- Cu<sub>2</sub>FeSr<sub>3</sub>O<sub>6</sub> (C2/m, monoclinic): PBEsol mean distance from the Sr site to its 8 nearest neighbours 2.595 Å